Simulation summary

- BaIn6Pb2 [P4/mmm]: HSE06 D(E) averaged from about 0.2 eV below to about 0.2 eV above E_F 0.484 states/eV per atom